Computed values

Calculations on a 4-atom Cu cluster on TiN(111), with a full layer of O in the places of the next N, and H on one O in three (lowest-energy structure found, unreacted with the surface) with RPBE (remark: the same calculation in r2SCAN+rVV10 missed its lab check; an idealized termination) yield a ΔE per atom relative to bulk metal of 1.46 eV, a binding energy per atom relative to free atoms (positive = bound) of 1.58 eV and a binding energy relative to separate adsorbed clusters of 2 and 2 atoms (positive if bound) of 0.80 eV.
With transition-state theory on HSE06-D3(BJ)//r2SCAN+rVV10 with a CCSD(T) cluster correction, we obtain for the reaction SiH3CH3(g) → SiH3* + CH3* (dissociative adsorption) at two bonded surface atoms (bare Si and bare Si) on otherwise H-terminated Si(110) (A = 1.25 nm² per surface cell) (remark: r2SCAN+rVV10 missed its lab check on barriers) a log10[k(800 °C)/s⁻¹], starting from the adsorbed state of 5.7 and a log10[k(1000 °C)/s⁻¹], starting from the adsorbed state of 6.7.
Calculations on H2S adsorbed on fluorinated monoclinic ZrO2(-111), with 18.0 F per nm² (coverage 0.75 per nm², intact) with r2SCAN+rVV10 (remark: the surface is metastable, as it has a lower form; a bond of the surface opens) yield a surface distortion energy of 0.35 eV, an adsorbate deformation energy of 0.00 eV, an interaction energy between the distorted adsorbate and distorted surface of -0.99 eV, a change in nonlocal dispersion energy on adsorption of -0.19 eV, a change in vibrational zero-point energy (ZPE) due to adsorption of 0.10 eV and a harmonic wavenumber of the highest-frequency adsorbate mode of 2699 cm-1.
With HSE06 ΔSCF on r2SCAN geometries, we obtain for the nearest metal to an H on metal at an O vacancy holding one H (charge +1) in low-density amorphous InGaZnO₄ (5.53 g/cm³) (remark: not checked against measurements; a learned potential made the glass; some sites aren't minima in HSE06; some sites include a lasting rearrangement of the glass) a site-to-site variation (1σ) in the In 3d core-level shift across the 6 sites where the atom in question is In of 0.26 eV.
With RPBE + a wind-force scattering model, we obtain for the Mg solute–vacancy exchange jump into a neighboring Mo site of Mo (Im-3m, #229) (d = 2.73 Å, Δ(x, y, z) = (0.5, 0.5, 0.5) in fractional coordinates) (remark: the same calculation in r2SCAN missed its lab check; the calculated sign isn't robust; its sign is often wrong in transition metals) a wind effective valence times resistivity, K, with the current parallel to the atomic jump (negative sign for a wind force along the electron flow) of 20 uOhm cm.
Calculations on the gas-phase dissociative ionization e⁻ + WF6(SMe2) → WF6⁺ + Me2S + 2 e⁻ with B2GP-PLYP-D3(BJ)//ωB97X-D3(BJ) (remark: not checked against measurements) yield a 0 K thermochemical limit for the reaction of 13.99 eV.
With PBEsol, we obtain for RP-phase Sr₃Zr₂O₇ ((001) film at 0% biaxial strain, space group Cmc21) (remark: not checked against measurements) a lowest zone-centre optical mode frequency (24-atom cell, LO–TO splitting neglected) of 83 cm-1 and a highest optic-mode wavenumber at the Brillouin-zone centre (cell of 24 atoms, LO–TO splitting omitted) of 766 cm-1.
With DLPNO-CCSD(T)/CBS//B3LYP-D4 plus ωB97M-V/SMD solvation with no outer waters, we obtain for the reaction [GeF(OH)₃(H₂O)] + HF ⇌ [GeF₂(OH)₂(H₂O)₂] in aqueous solution (remark: not checked against measurements, and ωB97M-V/SMD's mean absolute error on binding constants is 8.1 log units) a log K at 25 °C of -2.3.
Calculations on a surface O atom (bonded to Si, and to Si of the adsorbate; 0.1 Å above the adsorbate-free surface's top heavy atom) beside the adsorbed product of the step O-H* + SiMe3(NMe2) → O-SiMe3* + HNMe2 on (0001) face of SiC (4H polytype) bearing one OH per uppermost Si atom (at a coverage of 1.02/nm²) with PBEsol ΔSCF on r2SCAN+rVV10 geometries (remark: its lab check passed, but had no case like this; an idealized termination; the product may have lower forms) yield an O 1s binding energy (referenced to the vacuum level of the adsorbate-free surface, calibrated to one measured line) of 536.18 eV.
Calculations on gaseous LuI2 (name: lutetium diiodide) with PBE0-D3(BJ)//ωB97X-D3(BJ) (remark: not checked against measurements; probably a little low, as the bonds to iodine come out too short) yield an electron affinity (vertical) of 1.58 eV and a vertical electron detachment energy of the anion of 1.81 eV.
With PBEsol, we obtain for the band of the bend of NH bonded to two Si (the 2nd highest in wavenumber of 4 such; one mode per cell) at the reacting site after the step N-HfCl3* + NH3 → N-HfCl2(NH2)* + HCl (earlier: HfCl4 binds at N-H and loses Cl as HCl) on β-Si₃N₄(0001) covered with NH₂ (6.0 nm⁻²) and NH (6.0 nm⁻²) (in-plane cell area of 1.5 nm²) (remark: not checked against measurements; the product may have lower forms) an IR intensity per cell with the field normal to the surface of 2.1 km/mol.
Calculations on a P dopant on a N site in AlN (most stable configuration of each charge state) with HSE06 (remark: not checked against measurements) yield a thermodynamic transition level ε(+2/+1) relative to the valence band maximum at a hydrostatic volumetric strain of -1.5% of 0.604 eV, a thermodynamic transition level ε(+2/+1) relative to the valence band maximum at a hydrostatic volumetric strain of +1.5% of 0.586 eV, a (+2/+1) charge transition level above the VBM at -2% biaxial strain in the (001) plane of 0.784 eV, a (+2/+1) charge transition level above the VBM at +2% biaxial strain in the (001) plane of 0.431 eV, an ε(+2/+1) − E_VBM for the lowest-energy orientation under [100] uniaxial stress at -1% strain of 0.646 eV and an ε(+2/+1) − E_VBM for the lowest-energy orientation under [100] uniaxial stress at +1% strain of 0.592 eV.